DFT results

Q: What does r²SCAN+rVV10 give for a free-standing (100) film of 3 cation layers cut from α-PbO2-type (Pbcn) SnO2 (indexed on a 4.7 × 5.7 × 5.2 Å cell, bare) (remark: not checked against measurements; the k-mesh can miss a band edge)?
A: The average ionization potential of the two surfaces is 8.30 eV, the E_vac − E_CBM averaged over both faces is 6.43 eV and the computed bandgap (counting any surface states) is 1.87 eV.

Q: What does HSE give for a pair made of C at the O position and Nb at the Zr position in monoclinic zirconium dioxide (charge 0, spin 1/2, on the O site with 4 Zr at a mean 2.21 Å, about C1 symmetry, nucleus: Zr with 6 O at 2.04 to 2.32 Å and 1 C at 2.27 Å, 2.27 Å from the atom with the most spin) (remark: hardly checked against measurements for such a metal; this charge is never the stable one; the isotropic part is numerically unsure by about 3 MHz; the isotropic part lacks core polarization)?
A: The ⁹¹Zr isotropic hyperfine coupling constant is -25.2 MHz.

Task: estimate the r²SCAN result for an extra W atom in organosilicate glass (SiCOH) with two methyl groups to three Si (charge +1, mean over cells) (remark: not checked against measurements; the glass is a bond-switching model; a saddle is unconfirmed; a lower path may be missing).
Answer: migration barrier over 10 Å from the lowest-energy site 3.23 eV

Task: estimate the transition-state theory on RPBE with PBEsol's prefactor result for a single Cl adatom on Ir(110) (remark: the same calculation in r2SCAN+rVV10 missed its lab check on barriers).
Answer: jump rate per path along the easiest diffusion direction at 25 °C 4e+09 s⁻¹, jump rate per path along the easiest diffusion direction at 100 °C 1.9e+10 s⁻¹, jump rate per path along the easiest diffusion direction at 250 °C 1.1e+11 s⁻¹ and jump rate per path along the easiest diffusion direction at 400 °C 3.1e+11 s⁻¹

Task: estimate the r²SCAN result for a Zn atom (bonded to 4 O; to 3 O without the defect; 2.44 Å from the defect) at an O vacancy holding two H (charge +2; as one H on metal and a hydroxyl; the missing O was bonded to 3 Ga; nearest metals Ga at 1.8 Å, Ga at 1.8 Å, Ga at 2.5 Å, Ga at 3.3 Å and Ga at 3.4 Å) in non-crystalline Ga-Zn oxide of metal composition Ga:Zn = 5:1 (remark: not checked against measurements; a learned potential made the glass; without the cell's charged background, about 0.2 eV higher per unit of positive charge; with the core hole its sign may differ).
Answer: ΔEB(Zn 1s, initial state) with respect to the pristine-film Zn average 0.76 eV and initial-state Zn 1s core-level shift (CLS) from the same atom's binding energy in the pristine structure 0.56 eV

Q: What does ωB97M-V/C-PCM//B3LYP-D4 give for the wet-etch step in which HF and H₃O⁺ in water jointly break the Si-Ge bond of the SiGe cluster model SiH(GeH₃)(OH)-GeH₃ (3 extra explicit H2O, [preassociated etchant] = 1 M, associative mechanism) (remark: this method missed its lab check)?
A: The complexation free energy at 25 °C (reactant complex minus separated reactants) is 31.9 kJ mol⁻¹, the Gibbs free energy of the first transition state (Si-F bond formation and 2 H transfers) relative to the separated reactants at 25 °C is 40.5 kJ mol⁻¹, the ΔGIM relative to the sum of the isolated reactants (adduct intermediate, T = 25 °C) is 20.8 kJ mol⁻¹, the ΔG_TS2 (Si-Ge breaking + 2 H transfers, T = 25 °C, relative to the free reactants) is 117.0 kJ mol⁻¹ and the G_rel of the product complex (25 °C, reference: infinitely separated reactants) is -80.9 kJ mol⁻¹.

Q: What does rev-vdW-DF2//r²SCAN+rVV10 give for the reaction Hf(NH3)* + 4 F* → Hf vacancy + HfF4(NH3)(g) at a top Hf atom (originally bonded to 6 F) on amorphous-phase HfOF₂ (surface unit cell of 1.39 nm²) (remark: not checked against measurements; a state may be metastable; one site of one small amorphous model)?
A: The E_des of the etch product is 2.54 eV.

Task: estimate the DD-r²SCAN result for a pair made of Be at the Ga position and Zn at the Ga position in α-gallium nitride (charge-state-specific ground-state geometry) (remark: not checked against measurements).
Answer: charge-state -1 relaxation volume, Fermi level pinned to the valence band edge -4.0 Å³, trace of the relaxation volume tensor for q = -1, EF at the CBM -10.0 Å³, gradient of formation energy against tensile biaxial strain, (001) plane, charge -1, p-type limit (EF at VBM) 121 meV/%, lowest slope of formation energy vs. tensile strain among defect orientations, uniaxial stress along [100], charge -1, Fermi level at the valence band maximum 21 meV/% and max ∂E_form/∂ε for [100] uniaxial stress, tension positive, maximum taken over orientations, charge state q = -1, εF = VBM 50 meV/%

Q: What does r²SCAN+rVV10 give for a monolayer of In₂SSe₂ adopting the α-In₂Se₃ structure, layer sequence Se–In–Se–In–S from top to bottom (AbCaB form (two octahedral metals, centred middle anion) strained to the polar lattice, vs. polar form with the bottom metal fourfold) (remark: not checked against measurements)?
A: The ΔE_tot w.r.t. the polar polymorph is 24.33 meV per 5-atom cell.

Task: estimate the harmonic transition-state theory on optB88-vdW//rev-vdW-DF2 result for the reaction Ru(Me-amd)2(CO)2* → Ru(Me-amd)2(CO)* + CO* on Al-terminated RuAl(100) precovered with 22.3 Ru per nm² (1.61 nm² cell, Me-amd: N,N'-dimethylacetamidinate) (remark: the same calculation in rev-vdW-DF2 missed its lab check on clean surfaces' barriers; the program warned about an electronic state; the search may have missed a lower arrangement of the layer; may be too fast, as any rise to the separated fragments isn't counted).
Answer: log10 of the reaction probability per gas-surface collision at 300 °C 0.0

Task: estimate the HSE06 on r²SCAN geometries result for an O atom (bonded to 1 In, 1 Ga and 1 Zn; 2.20 Å from the defect) at interstitial H (charge -1; as H on metal; nearest metals Zn at 1.6 Å, Zn at 1.7 Å, Ga at 2.5 Å, Zn at 2.5 Å and Ga at 3.0 Å) in amorphous InGaZnO_x (In/Ga/Zn molar ratio 2/1/3) (remark: such values missed their lab check; a learned potential made the glass; usually not the lowest form at this charge).
Answer: nuclear quadrupole coupling constant C_Q of ¹⁷O 6.25 MHz

Q: What does LAK on r²SCAN geometries give for GaAlAs2 (P-4m2) with Si on 12.5% of the Ga sites (1.4×10²¹ cm⁻³) (ordered alloy, periodic array of neutral dopants, at the undoped r2SCAN lattice, no spin-orbit coupling) (remark: the same calculation in HSE06 missed its lab check; the sampled k-points may miss some valleys)?
A: The εF − εv is 2.174 eV, the absorption-edge blueshift is 0.241 eV, the optical effective mass of the conduction electrons is 0.387 m_0 and the unscreened Drude plasma energy is 2.21 eV.

Task: estimate the r²SCAN+rVV10//rev-vdW-DF2 result for POF₃ adsorbed on the Pt(111) surface (remark: the same calculation in rev-vdW-DF2 missed its lab check).
Answer: adsorption energy, with more negative values meaning stronger binding -0.46 eV and formation energy referenced to gas-phase H₂O, PH₃, HF and H₂ -2.50 eV

Q: What does r²SCAN give for an O atom (bonded to 1 In and 3 Zn; 2.55 Å from the defect) at an O vacancy with one H 3.5 Å away (charge -1; as H on metal; the missing O was bonded to 1 In and 3 Zn; the metals nearest to the vacant site are Zn at 1.5 Å, Zn at 2.0 Å, Zn at 2.1 Å, In at 2.1 Å and In at 3.5 Å) in amorphous In-Zn oxide (In:Zn = 1:3) (remark: not checked against measurements; a learned potential made the glass; it may ionize in a larger cell; metals trap two of the electrons, and in HSE06 such forms are almost never as stable as charge +1; without the cell's charged background, about 0.2 eV higher per unit of positive charge; with the core hole its sign may differ)?
A: The ΔEB(O 1s, initial state) with respect to the pristine-film O average is -0.21 eV and the initial-state O 1s core-level shift (CLS) from the same atom's binding energy in the pristine structure is -0.33 eV.

Task: estimate the GGA-PBEsol result for a random distribution of interstitial oxygen in titanium disilicide (#63) (12.1 per 100 lattice sites, begun on the site that a later DFT search found).
Answer: electronic density of states at the Fermi energy, N(EF) 0.37 states/(eV atom)

Q: What does r²SCAN with semicore states give for an In atom (bonded to 5 O at 2.07 to 2.28 Å) (the lower in coupling of 2 such) in amorphous In-Zn oxide (In:Zn = 5:1) (defect-free, quenched sample 6) (remark: such values missed their lab check, which had only other elements; a learned potential made the glass)?
A: The C_Q (e²qQ/h) of ¹¹⁵In is -251 MHz.

Q: What does r²SCAN give for a vacant Ga site near the interface of Al₂O₃ on a GaAs(001) substrate with Ga termination (interface 1, upper (001) surface of GaAs, cation-terminated, adjoining Al₂O₃: site 6.1 Å within GaAs, bonded to 4 As) (remark: one site in one model; the defect moves or rebonds away from this site; not converged with the cell's size; a broken-symmetry spin state; the same calculation in HSE06 missed its lab check)?
A: The effective correlation energy U_eff at charge state 0 is -0.75 eV and the effective correlation energy U_eff at charge state -1 is 0.26 eV.

Task: estimate the r²SCAN result for a Ga atom (bonded to 4 O; 3.11 Å from the defect) (the lower in shift of 2 such) at interstitial H (charge -1; as H on metal; nearest metals In at 1.7 Å, Ga at 2.5 Å, Ga at 3.1 Å, Ga at 3.1 Å and In at 3.2 Å) in amorphous InGaZnO_x (In/Ga/Zn molar ratio 1/2/1) (remark: not checked against measurements; a learned potential made the glass; usually not the lowest form at this charge; without the cell's charged background, about 0.2 eV higher per unit of positive charge; with the core hole its sign may differ).
Answer: ΔEB(Ga 1s, initial state) with respect to the pristine-film Ga average -0.08 eV and initial-state Ga 1s core-level shift (CLS) from the same atom's binding energy in the pristine structure -0.01 eV

Q: What does HSE give for a Si dangling bond (backed by two Si and one Ge) with added H near the interface of nitrided SiO2 on Si0.75Ge0.25(110) strained to Si (d_int = 1.0 Å (in Si₀.₇₅Ge₀.₂₅, from interface #2)) (remark: one site in one model; a lower structure may be missing; this method missed its lab check)?
A: The hydrogen binding energy (positive when bound, relative to the free atom) for a charge-conserving reaction at q = 0 is 3.43 eV, the hydrogen binding energy referenced to the free atom (Fermi energy at the Si₀.₇₅Ge₀.₂₅ valence-band maximum, positive if favourable) is 3.43 eV, the Eb vs. free H atom (EF = Ev + Eg/2 in Si₀.₇₅Ge₀.₂₅, > 0 if bound) is 3.43 eV and the H binding energy Eb (free-atom reference, positive if bound, EF at the Si₀.₇₅Ge₀.₂₅ CBM) is 3.18 eV.

Q: What does rev-vdW-DF2//r²SCAN+rVV10 give for the ligand transfer F* + SiBr4 → Br* + SiFBr3, which hands Br to a top In atom (originally bonded to 3 O and 3 F) on fluorinated bixbyite In₂O₃(111), F areal density 3.4 × 10¹⁴ cm⁻² (surface unit cell of 1.78 nm²) (remark: r2SCAN+rVV10 missed its lab check on barriers; a higher saddle may lie on the way; a lower path may exist; the barrier may be largely the molecule's release from another site)?
A: The TS energy relative to separated reactants is 0.35 eV and the activation energy of the reverse reaction, measured from the adsorbed products is 1.79 eV.

Q: What does r²SCAN give for Cl substituting for Si at the coincidence interface of B20 CoSi(001) with TiN(001) (one impurity atom per 0.77 nm², near-coincidence match of 4:9 surface cells, in-plane rotation 0°, misfit accommodated by straining TiN -2.4% and -2.4%) (remark: not checked against measurements; an idealized interface, with no sites tried inside the TiN; r2SCAN probably overstates its magnetism; the host has moments that may be an artifact; the interface was relaxed in a higher electronic state)?
A: The impurity segregation energy at the most favourable site with respect to a substitutional lattice site in bulk CoSi (negative = exothermic) is -3.22 eV.

Task: estimate the HSE06 on r²SCAN geometries result for a Ga atom (with a share of the trapped electrons; neighbours O at 1.88, 1.91 and 1.98 Å; nearest metal In at 2.63 Å; 1.59 Å from the defect) at an O vacancy holding one H (charge -1; as H on metal; the missing O was bonded to 2 In, 1 Ga and 1 Zn; nearest metals Ga at 1.6 Å, In at 2.1 Å, In at 2.2 Å, Zn at 2.9 Å and Zn at 3.0 Å) in amorphous InGaZnO_x (In/Ga/Zn molar ratio 3/2/1) (remark: such values missed their lab check; a learned potential made the glass; it may ionize in a larger cell; metals trap two of the electrons, and in HSE06 such forms are almost never as stable as charge +1).
Answer: nuclear quadrupole coupling constant C_Q of ⁷¹Ga 19.9 MHz and asymmetry parameter of the nuclear quadrupole interaction 0.75

Q: What does HSE give for a pair made of Zr at the Al position and Zr at the Al position in w-aluminum nitride (charge +1, spin 1/2, about Cs symmetry, nucleus: Zr with 4 N at 2.04 to 2.09 Å, part of the defect and with the most spin, mean of 2 alike) (remark: hardly checked against measurements for such a metal; the orbital term is left out, and may be large; the isotropic part lacks core polarization)?
A: The ⁹¹Zr dipolar hyperfine term T (A∥ = a_iso + 2T) is -25.5 MHz.

Q: What does LAK on r²SCAN geometries give for an O atom (bonded to 3 In and 1 Ga at 2.08 to 2.17 Å) in amorphous In-Ga oxide (In:Ga = 2:1) (defect-free, quenched sample 6) (remark: such values missed their lab check; a learned potential made the glass)?
A: The nuclear quadrupole coupling constant C_Q of ¹⁷O is 0.53 MHz.